Calculated properties

## the gas-phase ion-pair formation e⁻ + C2F3 → C2F2⁺ + F⁻ + e⁻, parent molecule: trifluorovinyl radical
PBE0-D3(BJ)//ωB97X-D3(BJ) results
remark: not checked against measurements
thermochemical threshold energy at 0 K: 10.92 eV

## amorphous SiOCN with 11% H (modelled as Si40O40N18C10H14), reaction Si-N + NH3 → Si-NH2 + H-N of one molecule with one Si-N bond, at one 1.77 Å bond picked as typical, with the attacked Si bonded to 1 O, 2 N and 1 C, and the leaving N to 3 Si at angles of 107° and 122° to the bond
PBE0-D3(BJ) on r²SCAN+rVV10 geometries results
remark: not checked against measurements; the glass is a bond-switching model; other bonds change too
energy of the molecule beside the bond before it reacts (relative to the free gas and the empty glass): 1.47 eV

## ZrO₂ with the monoclinic P21/c structure and dual cation substitution by La (3.12%) and Nb (3.12%), stress-free, one quasi-random Zr30LaNbO64 cell
r²SCAN+rVV10 results
mean Bader charge of La: 2.14 e
mean Bader charge of Zr: 2.68 e
mean Bader charge of Nb: 2.87 e
mean Bader charge of O: -1.33 e

## tetragonal (P42/nmc) HfO₂ co-doped with Gd on 3.12% and Sc on 3.12% of the cation sites, with compensating vacancies on 1.56% of the O sites, stress-free, one quasi-random Hf30GdScO63 cell
r²SCAN+rVV10 results
remark: this method missed its lab check; the tetragonal cell is distorted, and is tetragonal only on average
energy relative to the polar Pca21 phase: 37.3 meV per formula unit